naquite (iron monosilicide), substitutional Mo on the Si site, 1 in 16 by LDA (remark: doubtful: the moment doesn't fit the electron count, so bands are partly filled on this k-mesh) => M$_{tot}$ per cell 4.708 Bohr magnetons, largest local spin magnetic moment μ$_{spin}$ 1.004 Bohr magnetons